Simulation summary

Formula & System & Method & Remark & log₁₀(r(Ru(0001))/r(hydroxylated Si$_{3}$N$_{4}$)), T = 150 °C & log₁₀(r(Ru(0001))/r(hydroxylated Si$_{3}$N$_{4}$)), T = 250 °C \\
\hline
clean Ru(0001) slab versus a β-Si$_{3}$N$_{4}$(0001) slab with mixed termination (6.0 OH + 6.0 NH per nm²) & initial uptake of tricarbonyl(trimethylenemethane)ruthenium after the inhibitor acetic acid (100 Pa; a full layer wherever it stays), P$_{prec}$ = 10 Pa & transition-state theory on r2SCAN+rVV10 (no better than guessing on published processes) & this method missed its lab check on sticking probabilities; first steps on ideal surfaces, not a film's selectivity; the slab has a lower form; this approach missed its lab check on selectivity; uptake on Ru(0001) is rough; uptake on hydroxylated Si3N4 may be too low & -14.4 & -10.8 \\